bare Cu(111), reaction [C7H7N]H* + Ru(EtCp)2 → [C7H7N]Ru(EtCp)* + EtCpH (Ru(EtCp)2 = bis(ethylcyclopentadienyl)ruthenium) at a full inhibitor layer of p-toluidine (bound by toluidine → C7H8N* + ½ H2; 4.0 per nm²), less one molecule per cell,, 1.48 nm² cell, gas at 10 Pa; transition-state theory on r2SCAN+rVV10 (remark: not checked against measurements; a lower path may exist; a spectator ligand has slipped on or left its metal; with estimated vibrations); log₁₀ of the net reaction rate per surface site (s⁻¹) at 150 °C, side reactions ignored: -19.1; log₁₀ of the net reaction rate per surface site (s⁻¹) at 250 °C, side reactions ignored: -15.6; log₁₀ of the net reaction rate per surface site (s⁻¹) at 350 °C, side reactions ignored: -13.1
amorphous HfO2 with 6.7 OH/nm², reaction O-H* + HfCp(OMe)3 → O-Hf(C5H5)(OMe)2* + MeOH (HfCp(OMe)3 = (cyclopentadienyl)trimethoxohafnium) at a full inhibitor layer of (dimethylamino)trimethylsilane (bound by SiMe3(NMe2) + H* → SiC3H9* + C2H7N; 2.5 per nm²), less one molecule per cell,, surface cell area 1.19 nm², p = 10 Pa; transition-state theory on HSE06-D3(BJ)//r2SCAN+rVV10 (remark: not checked against measurements; one patch of a glass that a learned potential made; with estimated vibrations); log₁₀ of the net reaction rate per surface site (s⁻¹) at 150 °C, side reactions ignored: 1.9; log₁₀ of the net reaction rate per surface site (s⁻¹) at 250 °C, side reactions ignored: 1.3; log₁₀ of the net reaction rate per surface site (s⁻¹) at 350 °C, side reactions ignored: 0.3
clean (0001) facet of Ru, reaction HfCp2Me2 → C12H15Hf* + H* (by C-H scission; HfCp2Me2 = bis(cyclopentadienyl)dimethylhafnium) at a full inhibitor layer of 3-hexyne (bound by hexyne → C6H9* + ½ H2; 3.2 per nm²), surface cell area 1.57 nm², p = 10 Pa; transition-state theory on rev-vdW-DF2//r2SCAN+rVV10 (remark: not checked against measurements; assumes that the H is carried off; the inhibitors move aside, over an unknown barrier; with estimated vibrations); log₁₀ of the net reaction rate per surface site (s⁻¹) at 150 °C, side reactions ignored: -28.5; log₁₀ of the net reaction rate per surface site (s⁻¹) at 250 °C, side reactions ignored: -23.7; log₁₀ of the net reaction rate per surface site (s⁻¹) at 350 °C, side reactions ignored: -20.4
clean (110) facet of W, reaction [C4H9S]* + Ta(NMe2)5 → NMe2* + [C4H9S]Ta(NMe2)4 (Ta(NMe2)5 = pentakis(dimethylamido)tantalum) at a full inhibitor layer of butanethiol (bound by BuSH → C4H9S* + ½ H2; 6.1 per nm²), surface cell area 1.48 nm², p = 10 Pa; transition-state theory on optB88-vdW//r2SCAN+rVV10 (remark: not checked against measurements; a surface atom is drawn up, over an unknown barrier; an inhibitor lifts off the surface, over an unknown barrier; from a constrained structure, not a true saddle; the final products' energy is unknown; with estimated vibrations); log₁₀ of the net reaction rate per surface site (s⁻¹) at 150 °C, side reactions ignored: -117.6; log₁₀ of the net reaction rate per surface site (s⁻¹) at 250 °C, side reactions ignored: -96.3; log₁₀ of the net reaction rate per surface site (s⁻¹) at 350 °C, side reactions ignored: -81.9